Task: estimate the r²SCAN result for monoclinic BaNd2Ir2H12Te (C2/m).
Answer: enthalpy of formation -0.7 eV atom⁻¹

Q: What does r²SCAN give for tetragonal NaScSn (P4/nmm)?
A: The V/N is 31 Å³/atom.

Task: estimate the r²SCAN result for a (11-22)-oriented surface of trigonal Ti6O (P-31c).
Answer: E_vac − EF 3.9 eV

Q: What does r2SCAN+rVV10 give for rhombohedral SrCaO2 (R-3m)?
A: The enthalpy of formation is -3.1 eV atom⁻¹.

Task: estimate the r2SCAN+rVV10 result for a (210)-oriented surface of cubic Rb8PdI6 (Pm-3m) (remark: perhaps lowered by a distortion).
Answer: surface energy γ 0.2 J m-2

Q: What does HSE give for orthorhombic CaHg2O2 (Cmc2_1)?
A: The theoretical E_gap is 2.4 eV.

Task: estimate the HSE result for hexagonal Lu3CuGeS7 (P6_3).
Answer: theoretical lowest direct bandgap 2.64 eV and theoretical band gap with SOC 2.63 eV

Task: estimate the r²SCAN result for a (10-13)-oriented surface of trigonal Pt3AgSn4 (P-3m1).
Answer: E_vac − EF 4.6 eV